First-principles data

LDA gives a (110) film of Ti2FeIn (≈8-Å-thick layer, indices in the ordered crystal's lattice basis) a density of states within about 0.2 eV of the Fermi level of 0.955 states/eV per atom. SCAN+rVV10 gives tetragonal ScNbGe(001) surface (P4/nmm, No. 129) (14.8 Å thick) a density of states within about 0.2 eV of the Fermi level of 0.863 states/eV per atom. r2SCAN predicts that the (11-20) surface of La2Pd2SiAs (P-6m2) (8.6 Å film) has a density of states within about 0.2 eV of the Fermi level of 0.697 states/eV per atom. LDA predicts that cubic MgRuCoSi (F-43m, No. 216) has a density of states within about 0.2 eV of the Fermi level of 0.588 states/eV per atom and a mean Fermi velocity of 4.270 10⁵ m/s. r2SCAN predicts that hexagonal Sc2Fe3Si(10-10) surface (P63/mmc, No. 194) (4.2 Å thick) has a density of states within about 0.2 eV of the Fermi level of 0.684 states/eV per atom, a spin polarisation near the Fermi level of -27.19 % and a largest spin moment on one atom of 2.716 μB. PBEsol gives a (100) film of Au4Cu5Zn (approximately 13 Å thick, indexed in the ordered unit cell, with Ag on the outermost Au sites) a density of states within about 0.2 eV of the Fermi level of 0.294 states/eV per atom. HSE06 predicts that a (100) film of Ba3Sr2Pt (approximately 9 Å thick, indexed in the ordered unit cell, with La on the outermost Ba sites) has a density of states within about 0.2 eV of the Fermi level of 1.113 states/eV per atom. rev-vdW-DF2 predicts that the (001) surface of InSn (Pmmn) (20.1 Å film) has a density of states within about 0.2 eV of the Fermi level of 0.419 states/eV per atom. PBEsol predicts that tetragonal V5MoMn4 (P4/mmm, No. 123) has a density of states within about 0.2 eV of the Fermi level of 0.604 states/eV per atom, a shear modulus (Hill average) of 98.27 GPa, a Young's modulus (Hill average) of 261.6 GPa, an elastic constant C11 of 468.3 GPa, an elastic constant C12 of 154.0 GPa and an elastic constant C13 of 152.4 GPa. PBEsol gives rhombohedral IrCu3(11-20) surface (R-3m, No. 166) (7.8 Å thick) (remark: doubtful) a density of states within about 0.2 eV of the Fermi level of 0.615 states/eV per atom. HSE06 gives trigonal Ni2InGa2 (P-3m1, No. 164) a density of states within about 0.2 eV of the Fermi level of 0.256 states/eV per atom. vdW-DF3-opt1 gives L21 ScPt2In(110) surface (11.5 Å thick) (remark: doubtful) a density of states within about 0.2 eV of the Fermi level of 0.468 states/eV per atom.